MgCaSr6 [#139] was studied in r²SCAN, where its site moments (Ca) equals 0.11 μB and its site moments (Mg) equals 0.13 μB. Within r²SCAN, Ni5CrP [#123] is found to have a site moments (Cr) of 2.74 μB. Within r2SCAN+rVV10, CeAg2Rb3Br9 [#12] is found to have a site moments (Ag) of 0.08 μB and a site moments (Ce) of 0.57 μB. RhAgF6 [#2] was studied in r²SCAN, where its site moments (Ag) equals 0.47 μB and its site moments (Rh) equals 0.69 μB. Within r2SCAN+rVV10, Y3La2Se4 [#71] is found to have a site moments (La) of 0.12 μB. Within r²SCAN, SnAg3I2F6 [#12] is found to have a site moments (I) of 0.08 μB. Within r²SCAN, CoNi14Ru [Amm2] is found to have a site moments (Co) of 2.02 μB and a site moments (Ru) of 1.22 μB. Hf4NiCuAs2 [Pm] was studied in r²SCAN, where its site moments (Ni) equals 0.11 μB. Within r²SCAN, CuRh5 [#8] is found to have a site moments (Cu) of 0.11 μB. Within r2SCAN+U, Mn2FrF6 [#227] is found to have a site moments (Mn) of 3.87 μB. Within r²SCAN, Sr5Rh2Sb [I4/mcm] is found to have a site moments (Sb) of 0.04 μB. Sr3RhTi2O9 [P4/mmm] was studied in r²SCAN, where its site moments (Rh) equals 0.59 μB. Within r²SCAN, InFe4Nb [#216] is found to have a site moments (Nb) of -1.10 μB, a site moments (Fe) of 2.52 μB and a site moments (In) of -0.07 μB. ULaRb2Te4 [#10] was studied in r2SCAN+rVV10, where its site moments (U) equals 2.83 μB. Al5Ti [#182] was studied in r²SCAN, where its site moments (Ti) equals 0.86 μB. Within r2SCAN+rVV10, KLiNbBr6 [C2/c] is found to have a site moments (Nb) of 0.70 μB. Within r2SCAN+rVV10, Np2Cs2Se5 [#64] is found to have a site moments (Np) of 3.13 μB. ZnPtRhFe [#216] was studied in r²SCAN, where its site moments (Fe) equals 3.45 μB, its site moments (Rh) equals 0.64 μB and its site moments (Pt) equals 0.31 μB. Within r²SCAN, Co3FeHf2 [#166] is found to have a site moments (Hf) of -0.33 μB, a site moments (Fe) of 2.57 μB and a site moments (Co) of 1.41 μB. Na3Ce3TiS8 [R-3m] was studied in r²SCAN, where its site moments (Ce) equals 0.95 μB and its site moments (Ti) equals 0.10 μB. Within r²SCAN, Ni6RhPt [P4/mmm] is found to have a site moments (Rh) of 0.86 μB and a site moments (Pt) of 0.33 μB. Within r²SCAN, Ru2UGd [#123] is found to have a site moments (Gd) of 7.17 μB, a site moments (U) of 1.52 μB and a site moments (Ru) of -0.42 μB. Ra2PuO10P2 [#12] was studied in r2SCAN+U, where its site moments (Pu) equals 1.65 μB. RhNi4Ti [#216] was studied in r²SCAN, where its site moments (Ti) equals -0.32 μB, its site moments (Ni) equals 0.51 μB and its site moments (Rh) equals 0.52 μB.